Computed values

GaAlSb2 [P-4m2], Y on Ga's site, an ordered alloy by r²SCAN+rVV10 => Bader charge of the Y atom (defect charge 0) 1.71 e
clean AlN(000-1)-(2×2) with Al adatoms, neutral Y atom on Al's site, surface cell area 1.00 nm² by r²SCAN+rVV10 => Bader charge of the Y atom (in an adatom's place) 1.93 e, Bader charge of the Y atom (in the second atomic layer) 2.09 e, Bader charge of the Y atom (in the fourth atomic layer) 1.97 e, Bader charge of the Y atom (in the sixth atomic layer) 1.97 e